{"compound": "a-InGaZnO (In:Ga:Zn = 1:1:4)", "system": "Zn atom (bonded to 5 O at 1.94 to 2.21 Å), defect-free, melt-quenched sample 3", "method": "r2SCAN", "remark": "such values missed their lab check; a learned potential made the glass", "C_Q (e²qQ/h) of ⁶⁷Zn [MHz]": 18.2, "η (EFG)": 0.40}
{"compound": "AsH3 adsorption complex on clean Mo(110)", "system": "undissociated, 0.89 molecules/nm²", "method": "r2SCAN+rVV10", "remark": "at best metastable, as a reacted form is lower in r2SCAN+rVV10", "total Bader charge summed over the adsorbate atoms, net of nuclear charge [e]": 0.00, "work function change upon adsorption [eV]": -0.48}
{"compound": "gas-phase reaction SiMe3(OiPr) → SiMe3 + OiPr", "method": "a collision-limit estimate on ωB97M(2)//PBE0-D3(BJ)", "remark": "not checked against measurements", "upper limit of log10 k∞ (k∞ in s⁻¹) at 200 °C": -35.9, "upper limit of log10 k∞ (k∞ in s⁻¹) at 300 °C": -26.1, "upper limit of log10 k∞ (k∞ in s⁻¹) at 400 °C": -19.3}
{"compound": "hydroxylated monoclinic ZrO2(-111), with 4.5 bridging OH per nm²", "system": "reaction [C5H7O2]* + Ru(tmm)(CO)3 → [C5H7O2]Ru(tmm)(CO)2* + CO (Ru(tmm)(CO)3 = tricarbonyl(trimethylenemethane)ruthenium) at a full inhibitor layer of acetylacetone (enol) (bound by Hacac + OH* → C5H7O2* + H2O; 3.0 per nm²), 1.33 nm² cell, gas at 10 Pa", "method": "transition-state theory on HSE06-D3(BJ)//r2SCAN+rVV10", "remark": "not checked against measurements; from a constrained structure, not a true saddle; with estimated vibrations", "log k (base 10, k in s⁻¹) for the surface reaction from the adsorbed state at 250 °C": -36.2}
{"compound": "cubic Ge", "space_group": "Fd-3m, no. 227", "system": "full 60° dislocation, Burgers vector 1/2⟨110⟩, line along ⟨110⟩, glide plane (111), core structure: shuffle set, reconstructed, split or spread over 6 Å, dipole array with cores 18 Å apart", "method": "r2SCAN", "remark": "not checked against measurements; the cell has little or no gap, so it may not be converged; a split core, whose energy depends on the cell", "line energy of the dislocation, sum of core energy and elastic strain energy [eV/Å]": 0.968}
{"compound": "the gas-phase dissociative electron attachment e⁻ + AlHFCl → AlHCl⁻ + F", "method": "ωB97M-V//ωB97X-D3(BJ)", "remark": "not checked against measurements", "thermochemical threshold Eth(0 K) [eV]": 5.10}
{"compound": "pristine Ru(0001)", "system": "surface Ru atom (bonded to 9 Ru, and to O of the adsorbate; level with the adsorbate-free surface's top heavy atom) beside intact adsorbed EtOH, adsorbate coverage of 0.99 per nm²", "method": "RPBE ΔSCF on r2SCAN+rVV10 geometries", "Fermi-referenced Ru 3d5/2 XPS binding energy calibrated to a single measured peak [eV]": 279.82, "Ru 3d5/2 binding energy shift relative to the substrate peak [eV]": -0.18}
{"compound": "cubic Cu", "space_group": "Fm-3m, no. 225", "system": "freestanding 1.45 nm thick membrane with (111) surface orientation, made, 7-atomic-layer film with current flowing along [10-1] at 300 K", "method": "RPBE on rescaled r2SCAN geometries", "remark": "not checked against measurements", "ballistic conductance per unit width at E − EF = -0.2 eV [G₀/nm]": 21.1, "ballistic conductance per unit width at E − EF = -0.1 eV [G₀/nm]": 21.5, "ballistic conductance per unit width at E − EF = +0.1 eV [G₀/nm]": 22.2, "ballistic conductance per unit width at E − EF = +0.2 eV [G₀/nm]": 22.2}
{"compound": "substrate-free Hf0.5Zr0.5O2 film 8 cation layers thick, cut parallel to the (-101) plane of the monoclinic P21/c crystal", "system": "layered Hf/Zr ordering, 1 adsorbed HF per face, 35 Å² surface cell", "method": "one-shot HSE06 on r2SCAN+rVV10 orbitals and geometries", "remark": "not checked against measurements; sensitive to the arrangement of H", "ionisation potential shift relative to the clean slab (measured from the bulk valence band maximum, averaged over the two faces) [eV]": 0.91}
{"compound": "surface Al vacancy on Al-terminated RhAl(111) (CsCl structure)", "system": "bulk-terminated, minimum-surface-energy termination", "method": "r2SCAN", "remark": "not checked against measurements; this ideal face wouldn't be stable in equilibrium", "frequency factor from Vineyard theory [THz]": 20, "absolute value of the transition-state imaginary frequency [THz]": 0.5}
{"compound": "Ba-doped rutile TiO2 with 2 Ba replacing Ti and 2 O vacancies per 8 formula units", "system": "most stable ordering identified (C2), optimized at zero stress, undistorted rutile axes labeled so that a ≤ b", "method": "r2SCAN+rVV10", "remark": "not checked against measurements; the rutile cell is probably only metastable; the rutile cell is partly reconstructed; functionals give different space groups; undoped rutile TiO2 comes out much too soft; the structure is a saddle, not a minimum; includes local shifts around the defects", "mean Ti polar displacement ⟨ua⟩ [Å]": 0.000, "mean Ti polar displacement along the b axis [Å]": 0.000, "average polar shift of Ti in the c direction [Å]": 0.100, "ionic dipole moment per unit volume from formal charges [μC cm⁻²]": 10.6}
{"compound": "a-InGaZnO (In:Ga:Zn = 2:2:1)", "system": "O atom (of a hydroxyl; neighbours In at 2.20 Å (which has 5 O), In at 2.32 Å (4 O), In at 2.33 Å (6 O); H at 1.021 Å; 1.02 Å from the defect) at interstitial H (charge -1; as a hydroxyl; nearest metals In at 2.5 Å, In at 2.7 Å, Ga at 2.8 Å, In at 2.8 Å and In at 2.9 Å)", "method": "LAK ΔSCF on r2SCAN geometries", "remark": "a learned potential made the glass; metals trap two of the electrons, and in HSE06 such forms are almost never as stable as charge +1; without the cell's charged background, about 0.2 eV higher per unit of positive charge", "O 1s core-level binding energy shift relative to the O average in the defect-free film [eV]": 0.86}
{"compound": "gas-phase reaction SiI → Si + I", "method": "a collision-limit estimate on ωB97M(2)//PBE0-D3(BJ)", "remark": "not checked against measurements", "upper limit of log10 k∞ (k∞ in s⁻¹) at 200 °C": -17.6, "upper limit of log10 k∞ (k∞ in s⁻¹) at 300 °C": -11.9, "upper limit of log10 k∞ (k∞ in s⁻¹) at 400 °C": -8.0}
{"compound": "the reaction Mo((CH3)3CN)2(N(CH3)2)2(g) + 4 SiH3Cl(g) → MoSi2(s) + (CH3)3CNH2(g) + CH3C(CH2)CH3(g) + 2 CH3NCH2(g) + 2 SiCl2(g) + 5 H2(g) + NH3(g)", "method": "r2SCAN+rVV10//rev-vdW-DF2", "remark": "this method missed its lab check, putting depositions too far uphill", "electronic reaction energy ΔEr [eV]": 3.10, "Gibbs free energy of reaction at 200 °C and 1 bar partial pressure of each gas [eV]": -1.71, "Gibbs free energy of reaction at 300 °C and 1 bar partial pressure of each gas [eV]": -2.64, "Gibbs free energy of reaction at 400 °C and 1 bar partial pressure of each gas [eV]": -3.57}
{"compound": "pair of neutral O and Mg atoms in vacuum", "system": "lowest-energy electronic solution found, head-on encounter, energy as ECM", "method": "scalar-relativistic LDA", "remark": "not checked against measurements", "distance of closest approach r0 at E = 1000 eV [Å]": 0.3021, "distance of closest approach r0 at E = 3000 eV [Å]": 0.1721}
{"compound": "gas-phase ion-pair dissociation e⁻ + AsHCl2 → AsCl2⁺ + H⁻ + e⁻", "method": "PBE0-D3(BJ)//ωB97X-D3(BJ)", "remark": "not checked against measurements", "thermochemical threshold Eth(0 K) [eV]": 10.73}
{"compound": "the aqueous equilibrium [Fe(H2O)6]³⁺ + C2H6O2 ⇌ [Fe(C2H6O2)(H2O)4]³⁺ + 2 H2O", "system": "ligand, in any protonation state: ethylene glycol", "method": "PBE0-D3(BJ)/SMD//B3LYP-D4 with no outer waters", "remark": "the same calculation in ωB97M-V/SMD missed its lab check; the method's mean absolute error on like measurements is 8.8 log units", "log10 of the association constant at 25 °C": 0.6}
{"compound": "a-InGaZnO (In:Ga:Zn = 1:4:1)", "system": "Ga atom (bonded to 5 O at 1.86 to 2.29 Å), defect-free, melt-quenched sample 2", "method": "r2SCAN", "remark": "such values missed their lab check; a learned potential made the glass", "⁷¹Ga C_Q [MHz]": -20.3, "η (EFG)": 0.47}
{"compound": "gas-phase dissociative ionization e⁻ + Ga(tBu) → Ga + tBu⁺ + 2 e⁻", "method": "r2SCAN-D4//ωB97X-D3(BJ)", "remark": "not checked against measurements", "thermochemical threshold Eth(0 K) [eV]": 8.69}
{"compound": "InGaZnO4 in a low-density amorphous state at 4.75 g/cm³", "system": "Ga atom (bonded to 4 O at 1.85 to 1.88 Å), defect-free, melt-quenched sample 5", "method": "LAK on r2SCAN geometries", "remark": "such values missed their lab check; a learned potential made the glass", "⁷¹Ga C_Q [MHz]": 5.7}
{"compound": "α-quartz SiO2", "space_group": "P3221", "system": "interstitial H next to interstitial O, charge -1", "method": "r2SCAN", "remark": "such values missed their lab check; the frozen core may make Si's shifts 10 to 20% too large", "Si 2p XPS binding energy shift from the pristine host (initial-state approximation, one atom 1.3 Å away from the defect center) [eV]": -1.60, "Si 2p XPS binding energy shift from the pristine host (initial-state approximation, one atom 2.3 Å away from the defect center) [eV]": -1.48, "Si 2p XPS binding energy shift from the pristine host (initial-state approximation, one atom 3.4 Å away from the defect center) [eV]": -0.56, "Si 2p XPS binding energy shift from the pristine host (initial-state approximation, one atom 3.8 Å away from the defect center) [eV]": -1.26, "Si 2p XPS binding energy shift from the pristine host (initial-state approximation, one atom 3.9 Å away from the defect center) [eV]": -0.48}
{"compound": "gas-phase electron-impact dissociative ionization e + OCH2CF3 → CF3⁺ + HCHO + 2e", "system": "parent molecule: 2,2,2-trifluoroethoxyl radical", "method": "CCSD(T)//ωB97X-D3(BJ)", "remark": "not checked against measurements", "thermochemical threshold Eth(0 K) [eV]": 9.81}
{"compound": "initially clean β-Si3N4(10-10) with 4.5 N/nm² replaced by F (3 F per N)", "system": "simulation cell with a 1.32 nm² cross-section parallel to the surface", "method": "HSE06//r2SCAN+rVV10", "remark": "a rebuilt layer, which a real surface needn't reach", "HOMO level of the slab's upper half relative to vacuum [eV]": -8.68, "LUMO energy of the top half of the slab with respect to the vacuum level [eV]": -2.92}
{"compound": "InAl7N8", "space_group": "Cm", "system": "Nb on In's site, an ordered alloy, with chemical potentials relative to the elements of -2.58 eV for Nb and 0 eV for In", "method": "r2SCAN with HSE06 band edges", "remark": "not checked against measurements", "defect formation energy ΔHD,q (q = +2, EF = EV) [eV]": -3.56, "defect formation energy ΔHD,q (q = +1, EF = EV) [eV]": -0.61, "defect formation energy ΔHD,q (q = 0, EF = EV) [eV]": 3.06, "formation energy (EF = Eg/2) [eV]": 0.97}
{"compound": "H3O⁺-promoted hydrolysis of the Si–N bond of the Si3N4 model cluster SiF3-NH2 in water", "system": "1 M etchant, 3 more waters treated explicitly, associative channel", "method": "PBE0-D3(BJ)/SMD//B3LYP-D4", "remark": "this method missed its lab check; probably too high, as the hydronium must stay beside the bond; ωB97M-V's Si-N barriers are far below those from measured etch rates", "Gibbs free energy of activation ΔG‡ at 25 °C for the greatest climb from the reactants or any previously reached minimum (whether or not on the path) [kJ mol⁻¹]": 55.8, "lg(k/s⁻¹) per bond from Eyring theory at 25 °C and c(etchant) = 1 mol/L": 3.0}
{"compound": "polar orthorhombic (Pca21) Hf0.5Zr0.5O2 with uncompensated vacancies on 6.25% of the O sites", "system": "stress-free, one quasi-random Hf16Zr16O60 cell", "method": "HSE06", "remark": "not checked against measurements", "a-axis lattice constant [Å]": 5.248, "lattice constant b [Å]": 5.048, "unit-cell edge c [Å]": 5.037}
{"compound": "single Rh adatom at an W-substituted A-type step of Rh(111), with every second edge atom replaced by W", "method": "PBEsol", "remark": "the same calculation in r2SCAN+rVV10 missed its lab check on barriers; the added element's arrangement is assumed", "terrace migration energy for hopping, upper terrace [eV]": 0.272, "activation energy for adatom hopping along the foot of the step [eV]": 1.163, "barrier for adatom descent by rolling over the step edge, from the upper-edge site [eV]": 0.465, "Ehrlich–Schwoebel barrier for hopping (step-descent saddle energy minus terrace saddle energy) [eV]": -0.610, "push-out barrier for step descent, from the upper edge [eV]": 0.438, "Ehrlich–Schwoebel barrier for exchange (step-descent saddle energy minus terrace saddle energy) [eV]": -0.637}
{"compound": "lanthanum- and tungsten-doped TiO2 anatase (2 La and 1 W in place of titanium in 8 formula units)", "system": "lowest-energy arrangement identified, zero stress, space group P1, ideal anatase setting with a ≤ b, monodomain, clamped (constant-strain) response at 0 K", "method": "PBEsol", "remark": "the same calculation in r2SCAN+rVV10 missed its lab check; the anatase cell is probably only metastable; the anatase cell is partly reconstructed", "average static dielectric constant": 29.9, "static dielectric constant along a": 45.0, "static dielectric constant along b": 27.3, "total (ionic + electronic) dielectric constant in the c direction": 17.2}
{"compound": "bare W(110) surface", "system": "reaction MoO2Cl2 → MoOCl2* + O* at a full inhibitor layer of 3-hexyne (bound by hexyne → C6H9* + ½ H2; 3.4 per nm²), 1.48 nm² periodic slab, gas held at 10 Pa", "method": "transition-state theory on r2SCAN+rVV10", "remark": "not checked against measurements; from a constrained structure, not a true saddle; the top may be a constrained point on the way into the layer; with estimated vibrations", "kB T² d ln k/dT for the reaction from the adsorbed state at 400 °C [eV]": 0.26, "lg(A/s⁻¹) for the forward reaction of the adsorbed reactant, T = 400 °C": 12.0, "log k (base 10, k in s⁻¹) for the surface reaction from the adsorbed state at 400 °C": 10.1, "base-10 logarithm of the reverse rate coefficient in s⁻¹ at 400 °C": -8.4, "decadic logarithm of the reaction probability per incident molecule at 400 °C": -2.8}
{"compound": "gas-phase ligand exchange Mo(CH2CHCH2)Cp(CO)2 + AlCl3 → MoCpCl(CO)2 + Al(CH2CHCH2)Cl2", "method": "ωB97X-D3(BJ)", "r_Mo–Cl (new bond in product 1) [Å]": 2.31, "MBO of the newly formed Mo–Cl bond in product 1": 0.99, "Hirshfeld charge of Mo in the first product [e]": 0.41, "r(Al–C) for the bond formed in the second product [Å]": 1.94, "second-product Mayer bond order for the newly created Al–C bond": 1.52, "q_Hirshfeld(Al) in product 2 [e]": 0.48}
{"compound": "adsorbed O atom on Ir(111) in the presence of preadsorbed ethylcyclopentadienyl (1.2 nm⁻²)", "system": "1.61 nm² of surface per periodic cell", "method": "r2SCAN+rVV10//rev-vdW-DF2", "remark": "the same calculation in rev-vdW-DF2 missed its lab check on clean surfaces", "formation energy relative to H2O(g) and H2(g) [eV]": 0.45}
{"compound": "Al(CH3CH(CH2)CH3) adsorbed on Al-terminated Al3Ta(110)", "method": "rev-vdW-DF2", "shortest bond from adsorbate Al to surface Al [Å]": 2.60, "nearest-neighbour Al_ads–Ta_surf distance [Å]": 2.65, "Al-C bond length of the adsorbed species [Å]": 1.98, "longest C-C bond length in the adsorbate [Å]": 1.54}